Simulation summary

When PtS2 (R-3m) is calculated with r2SCAN+D3(BJ) (remark: doubtful), the average electron effective mass is 0.50 m_e.
We ran MS2 on a sheet of α-SnSe (Pnma) (2 layers) and found that its average electron effective mass is 0.18 m_e.
We ran DFT (r2SCAN) on Pb6S5Se (C2/m) (remark: doubtful) and found that its average electron effective mass is 0.17 m_e.
When Al$_{4}$SeSi$_{4}$Te$_{3}$ (Pm) is calculated with mTASK (remark: doubtful), the average electron effective mass is 0.62 m_e.
When lanthanum aluminum sulfide (LaAlS$_{3}$) (R$\bar{3}$c) is calculated with OFR2, the average electron effective mass is 0.79 m_e.
When MgSe$_{4}$SiTl$_{2}$ (I$\bar{4}$2m) is calculated with MVS, the average electron effective mass is 0.31 m_e.
We ran DFT (r2SCAN) on Cs3RbNi2Bi4 (Amm2) and found that its average electron effective mass is 0.31 m_e.
When Cu$_{2}$GeS$_{2}$Te (Imm2) is calculated with hybrid DFT (HSE06), the average electron effective mass is 0.26 m_e.
We ran DFT-PBEsol on ZnSrBaP₂ (Cmc2₁, no. 36) and found that its average electron effective mass is 0.32 m_e.
We ran DFT (r2SCAN) on intermetallic Ba$_{4}$InGa$_{3}$Bi$_{4}$ (P3m1) and found that its average electron effective mass is 0.33 m_e.
We ran hybrid DFT (HSE06) on SnSeO5 (C2/c) and found that its average electron effective mass is 0.42 m_e.
We ran DFT-PBEsol on InAl4P4As (R3m) and found that its average electron effective mass is 0.33 m_e.
When BiSbS4 (Cm) is calculated with r2SCAN+D3(BJ), the average electron effective mass is 0.53 m_e.
We ran HSE12s on a sheet of Bi2Sb4Se3Te6 (Cm) (1 layer) and found that its average electron effective mass is 0.11 m_e.
We ran DFT-PBEsol on tin nickel fluoride (Sn$_{2}$NiF$_{6}$) (P$\bar{3}$) and found that its average electron effective mass is 2.48 m_e.
When Nb2Mo2O11 (R-3m) is calculated with optB86b-vdW, the average electron effective mass is 0.65 m_e.